First-principles data

- hexagonal lanthanum(III) oxide (space group P-3m1), La-site vacancy adjacent to an O-site vacancy, charge -2, spin 1/2, on the O site with 4 La at a mean 2.39 Å, about Cs symmetry, nucleus: La with 7 O at 2.37 to 2.73 Å, 6.17 Å from the atom with the most spin: HSE06 (remark: the isotropic part lacks core polarization) smallest-magnitude principal value of the HFC tensor A(¹³⁹La) 18.0 MHz, principal ¹³⁹La hyperfine coupling of second-largest magnitude 18.3 MHz, lanthanum-139 principal hyperfine constant Azz (largest in magnitude) 24.1 MHz